Computed values

Formula; Case; Method; Remark; Result
reaction Ru(tmm)(CO)3* → Ru(tmm)(CO)2* + CO* on Ru(10-11); tmm: trimethylenemethane; optB88-vdW//rev-vdW-DF2; "the same calculation in rev-vdW-DF2 missed its lab check; the saddle is mainly another motion than the bond's breaking"; "activation barrier from the adsorbed reactant 0.14 eV; energy of the transition state relative to the gas-phase reactant -3.87 eV"
the reaction CHOH* → CH* + OH* on Pt(111); -; optB88-vdW//rev-vdW-DF2; the same calculation in rev-vdW-DF2 missed its lab check; activation barrier from the adsorbed reactant 1.11 eV
splitting of chemisorbed CNH into adsorbed CN and a hydrogen adatom on Si-terminated Mo5Si3(110); -; RPBE//rev-vdW-DF2; -; activation barrier from the adsorbed reactant 0.74 eV
splitting of chemisorbed MoO2I into adsorbed MoOI and an oxygen adatom on Si-terminated Mo3Si(110); -; r²SCAN+rVV10//rev-vdW-DF2; the same calculation in rev-vdW-DF2 missed its lab check; activation barrier from the adsorbed reactant 0.86 eV
I abstraction from adsorbed SiI3OC(CH3)(CHC(CH3)(O)), giving SiI2OC(CH3)(CHC(CH3)(O))* + I*, on Ni/Si-terminated NiSi(111); -; RPBE//rev-vdW-DF2; "a lower, chelated state may have been missed; the barrier may be too low, as DFT didn't follow the whole path"; activation barrier from the adsorbed reactant 0.24 eV
dissociation step *CHNC → *CH + *CN on the (111) facet of Ni; -; optB88-vdW//rev-vdW-DF2; the same calculation in rev-vdW-DF2 missed its lab check; activation barrier from the adsorbed reactant 0.38 eV
bond scission in CNH2* to give NH2* and C* on the C49-TiSi2(021) slab terminated by Si atoms (bulk cell with a < c < b); -; rev-vdW-DF2; this method missed its lab check; activation barrier from the adsorbed reactant 0.47 eV
the reaction SiCl3OCH(CH2N(CH3)2)(CH3)* → dmap* + SiCl3* on Ni-terminated δ-Ni2Si(100) (axes b < a < c); dmap: 1-dimethylamino-2-propoxide; RPBE//rev-vdW-DF2; "it probably has a faster way to split; DFT didn't follow the whole path"; "activation barrier from the adsorbed reactant 1.22 eV; energy of the transition state relative to the gas-phase reactant 1.24 eV"